Simulation summary

bismuth sulfide (Bi2S3), freestanding sheet by SCAN => E_form -0.31 eV/atom
NaTl-type NaIn by DFT-PBEsol => E_form -0.16 eV/atom